Task: estimate the transition-state theory on r2SCAN+rVV10 result for the reaction [C2H5S]* + MoCl5 → Cl* + [C2H5S]MoCl4 at a full inhibitor layer of ethanethiol (bound by EtSH → C2H5S* + ½ H2; 5.9 per nm²) on bare Mo(110) (1.54 nm² cell, gas at 10 Pa) (remark: not checked against measurements; each molecule is taken to wait as the bound ion; from a constrained structure, not a true saddle; the adsorbed precursor is ionized, so this holds only at about one per cell; the products lie above the transition state; the top may be a constrained point on the way into the layer; with estimated vibrations).
Answer: E<sub>a</sub>(from adsorbed state, 400 °C) in the Arrhenius rate law 1.67 eV, log10 A (s⁻¹), reaction from the adsorbed state, 400 °C 12.4 and log10 of the surface reaction rate constant relative to the adsorbed state, k in s⁻¹, T = 400 °C -0.2

Q: What does r2SCAN+SOC give for Ba1 Cd2 (No. 74) (structure optimized with r2SCAN, axes chosen so that c > b > a)?
A: The Sharvin conductance per unit area through the (111) plane is 0.248 ×10¹⁵ S/m².

Task: estimate the rev-vdW-DF2 result for the reaction AlH2(Me-amd)* → AlH2* + Me-amd* on Ru(0001) (Me-amd: N,N'-dimethylacetamidinate).
Answer: r(Al···N) of the scissile bond in the transition structure 2.78 Å, TS imaginary mode frequency with a frozen slab (absolute value) 111 cm-1, net adsorbate charge at the transition state from Bader analysis 0.35 e and ZPE difference between transition state and initial state 0.00 eV

Task: estimate the r2SCAN+rVV10 + harmonic transition-state theory on rescaled r2SCAN geometries and vibrations result for migration of the F interstitial in TiN (titanium(III) nitride) (No. 225) (HF and H<sub>2</sub> partial pressures of 1 bar each, dilute-solution approximation, compound formation neglected) (remark: not checked against measurements).
Answer: log10 P (permeability in atoms/m/s, T = 100 °C) -66.8, log10 P (permeability in atoms/m/s, T = 400 °C) -29.1 and log10 P (permeability in atoms/m/s, T = 800 °C) -11.5

Q: What does LAK on r2SCAN geometries give for an In atom (neighbours O at 2.07, 2.12, 2.14 and 2.16 Å; nearest metal Zn at 2.96 Å; 2.42 Å from the defect) at an O vacancy (charge +1; the missing O was bonded to 1 In, 1 Ga and 2 Zn; nearest metals Ga at 1.7 Å, In at 2.4 Å, Zn at 2.4 Å, Zn at 2.9 Å and Zn at 3.4 Å) in amorphous InGaZnO<sub>4</sub> generated with a cooling rate of 270 K/ps (remark: a learned potential made the glass; the structure isn't a minimum in HSE06; this form is never the stable one in HSE06)?
A: The l = 0 component of the spin population in the atom's PAW augmentation sphere is 0.008 electrons, the atomic p spin population (PAW sphere) is 0.011 electrons and the atomic d spin population ρ<sub>d</sub> within the PAW radius is 0.007 electrons.

Task: estimate the ωB97X-D3(BJ) result for the protolytic elimination of HCl from SnCl<sub>2</sub> + N<sub>2</sub>H<sub>4</sub> to form Sn(NH<sub>2</sub>NH)Cl in the gas phase.
Answer: Sn–Cl bond distance (reacting bond, first reactant) 2.35 Å, Mayer bond order of the reacting Sn-Cl bond in the first reactant 1.01, net charge on the Sn atom in reactant 1 by Hirshfeld partitioning 0.49 e, reacting H-N bond distance in reactant 2 1.02 Å and Mayer bond index for the H-N bond that reacts in the second reactant 0.99

Q: What does RPBE ΔSCF on r2SCAN+rVV10 geometries give for an N atom (bonded to 2 C and Hf; one of 2 alike) of intact adsorbed Hf(NMe2)4 on (2×2)-O_fcc/Ir(111) at θ_O = 0.25 (0.98 nm⁻² coverage) (remark: not checked against measurements)?
A: The N 1s core-level shift relative to N bonded to 2 C and Hf in gas-phase Hf(NMe2)4 (adsorbate-free surface's work function added) is 0.04 eV.

Q: What does LDA give for a parallel bilayer of WSi2N4 sliding from AbBcBbA BcCaCcB to AbBcBbA CaAbAaC stacking (atomic planes listed from the bottom, A/B/C for anions and a/b/c for cations) (remark: the same calculation in r2SCAN+rVV10 missed its lab check)?
A: The Frenkel–Kontorova width of a shear-type domain wall is 8.01 nm.

Q: What does ωB97M-V//ωB97X-D3(BJ) give for gas-phase decomposition of the WCl<sub>5</sub>(SH)⁻ anion to SH⁻ and neutral WCl<sub>5</sub> (remark: not checked against measurements; far from the other functionals)?
A: The 0 K dissociation energy is 3.17 eV.

Q: What does PBE0-D3(BJ)//ωB97X-D3(BJ) give for the complex formed between Si(CH<sub>3</sub>)<sub>3</sub>(OCH<sub>3</sub>) and Si(OH)(OSiH<sub>3</sub>)<sub>3</sub> before they react in the gas phase to yield Si(CH<sub>3</sub>)<sub>3</sub>(OSi(OSiH<sub>3</sub>)<sub>3</sub>) and CH<sub>3</sub>OH (singlet; second reactant: a molecular model of a lone silanol; surface modeled: silica) (remark: not checked against measurements)?
A: The enthalpy relative to the separated reactants at 298 K is -45.5 kJ/mol.

Q: What does B3LYP-D4/C-PCM with no outer waters give for aqueous [Hf(C2H5NO2)(OH)2(H2O)3]²⁺ (distorted pentagonal bipyramidal, singlet, ligand bound by 2 carboxyl O, protonated at amine N; ligand, in any protonation state: glycinate)?
A: The length of the O–H bond to the most positive H atom is 0.971 Å, the vibrational ZPE is 472.8 kJ/mol and the CN(Hf) is 7.

Q: What does HSE06 + Boltzmann transport with a constant mean free path give for B6 Nb5 (No. 65) (r²SCAN meta-GGA geometry, axes labelled b, c, a from longest to shortest) (remark: not checked against measurements)?
A: The [ρ(B) − ρ(0)]/ρ(0) (orbital, B ⊥ J, mean of three axes, Bλ = 100 T nm) is 2.1 %, the [ρ(B) − ρ(0)]/ρ(0) (orbital, B ⊥ J, mean of three axes, Bλ = 1000 T nm) is 52 %, the longitudinal orbital magnetoresistance Δρ/ρ at Bℓ = 100 T nm, averaged over three axes is 0.79 % and the longitudinal orbital magnetoresistance Δρ/ρ at Bℓ = 1000 T nm, averaged over three axes is 14 %.